Calculated properties

- Pt3Si in I4/mcm: DFT-r2SCAN average energy of the filled Pt d states -3.91 eV